compound & space group & case & functional & remark & result \\
\hline
Sc2Pd3Sn2 & R3m & neutral Pd vacancy (14-fold site), 28-atom cell & SOGGA & - & mean density of states in a window of roughly ±0.4 eV centred on EF 0.587 states/eV per atom \\
Ti3Mo & Imma & (110) surface, 6.8 Å film & r2SCAN & - & E_vac − EF 4.5 eV \\
Ba4GeTeI2 & P2/m, monoclinic & neutral Ba vacancy defect (Vac_Ba) (next to 2 Ge, 3 I and 1 Te), periodic cell with 32 atoms & r2SCAN & - & average outward displacement of the defect's nearest neighbors 0.125 Å; maximum change in position of a host atom 0.231 Å \\
Mo3S2Se4 & - & substitutional As impurity at the S site (As_S) (site 2 of 2) in a sheet, 25% As substitution & PBEsol & doubtful & E_vac − EF 5.3 eV \\
Ga6Te5Se & - & sheet & PBEsol & - & computed maximum bandgap in the neighbourhood of the Fermi energy 1.422 eV; computed energy gap between occupied and unoccupied states 1.422 eV \\
W2SnS4Se2 & Cm & - & PET-MAD-S 1.6+D3(BJ) (machine-learned potential) & - & B0 48 GPa \\
SnPtS2Te2 & Imm2 & (010) surface, 7.8 Å film & HSE06 & doubtful: it includes the strain energy of another functional's geometry & surface energy γ 0.3 J/m² \\
VCr5 & Cmmm, orthorhombic & (100) surface plane, film 12.0 angstroms in thickness & TM & - & mean density of states in a window of roughly ±0.2 eV centred on EF 0.783 states/eV per atom \\
MgYNi2Ga2 & P-3m1, trigonal & (10-10) surface plane, film 10.8 angstroms in thickness & r2SCAN & - & mean density of states in a window of roughly ±0.2 eV centred on EF 0.637 states/eV per atom \\
GaAlP2 & C2/m & (100) surface, 19.3 Å film & r2SCAN & - & surface energy γ 0.5 J/m² \\
Nb2Ti3C5 & C2/m, monoclinic & (100) surface plane, film 8.9 angstroms in thickness & v2-sregTM & - & E_vac − EF 4.0 eV \\
Y2H2BrI3 & P3m1, trigonal & neutral Y vacancy defect (Vac_Y) (site 1 of 2), periodic cell with 32 atoms & HSE06+D3(BJ) & - & computed energy gap between occupied and unoccupied states 0.000 eV \\
Cd5ZnS3Se3 & R3, rhombohedral & neutral Se vacancy defect (Vac_Se) (site 1 of 3), periodic cell with 24 atoms & DD-PBE0 & - & computed maximum bandgap in the neighbourhood of the Fermi energy 2.072 eV; computed energy gap between occupied and unoccupied states 2.072 eV \\
CdAl2SnO6 & R3, rhombohedral & substitutional Tl impurity at the Cd site (Tl_Cd), 1 of 7 replaced & HSE06 & - & computed maximum bandgap in the neighbourhood of the Fermi energy 2.778 eV; computed energy gap between occupied and unoccupied states 0.502 eV; maximum site-projected spin moment 0.392 Bohr magnetons \\
WAl4 & Cm & Zr substituting for W (11-fold site), 1 in 9 & OFR2 & - & mean density of states in a window of roughly ±0.4 eV centred on EF 0.309 states/eV per atom \\
ordered BaIrSn0.5Si0.5 & P4mm, tetragonal & neutral Si vacancy defect (Vac_Si), periodic cell with 24 atoms & r2SCAN & - & mean density of states in a window of roughly ±0.4 eV centred on EF 0.620 states/eV per atom \\
TiPd4 & I4/m & - & mBEEF & doubtful: it includes the strain energy of another functional's geometry & heat of formation -0.5 eV per atom \\
ordered Ba0.5Sr0.5PdZn & P-3m1, trigonal & substitutional Au impurity at the Zn site (Au_Zn), 1 of 8 replaced & r2SCAN & doubtful & mean density of states in a window of roughly ±0.4 eV centred on EF 0.386 states/eV per atom \\
Sr2CaSe3 & Cmcm, orthorhombic & - & r2SCAN0 & doubtful: it includes the strain energy of another functional's geometry & excess enthalpy over a mechanical mixture of P63/mmc CaSe and P63/mmc SrSe 10.69 meV atom⁻¹ \\
Bi3Se3O & P6_3/m, hexagonal & (0001) surface plane, film 9.0 angstroms in thickness & r2SCAN+rVV10 & - & E_vac − EF 4.1 eV \\
Ca3MgO4 & P4/mmm, tetragonal & substitutional N impurity at the O site (N_O) (next to 6 Ca), 1 of 16 replaced & r2SCAN+SOC & - & net spin magnetization integrated over the cell 0.999 Bohr magnetons; maximum site-projected spin moment 0.542 Bohr magnetons; largest orbital moment magnitude on any atom 0.000 Bohr magnetons \\
Ba2Rh3PdSb4 & C222, orthorhombic & substitutional As impurity at the Sb site (As_Sb) (site 2 of 3), 1 of 12 replaced & r2SCAN & - & energy of substitution 0.0 eV \\
SrLaIr & P2_1/m, monoclinic & substitutional Pt impurity at the Ir site (Pt_Ir), 1 of 8 replaced & v2-sregTM & - & mean density of states in a window of roughly ±0.4 eV centred on EF 0.600 states/eV per atom \\
ordered Mg0.5Cd0.5Te0.5S0.5 & Cm, monoclinic & - & MACE-MPA-0+D3(BJ) (machine-learned potential) & - & B0 47 GPa \\